formula  symmetry  functional  γ (r2SCAN) [mJ/(mol K²)]
Sc8O7N  Fm-3m, cubic  r²SCAN with the coupling to phonons  18.29
Zr3Nb2Os3  P63/mcm, hexagonal  r²SCAN with the coupling to phonons  26.12
HoRh4B4  P42/nmc, tetragonal  r²SCAN with the coupling to phonons  22.35
LaCuSi3  I4mm, tetragonal  r²SCAN with the coupling to phonons  7.53